Crystal, Space group, System, Method, Electron affinity [eV]
Pb3SSeTe(1 1 0), "P21/m, monoclinic", 7.7 Å film, GGA-PBEsol, 3.7
MgPb3SnS5(11-20), "R3m, rhombohedral", 6.1 Å film, r²SCAN, 3.8